First-principles data

SrInReO6 (0001) surface in P-31c, No. 163 by r2SCAN => E_vac − E_VBM 5.19 eV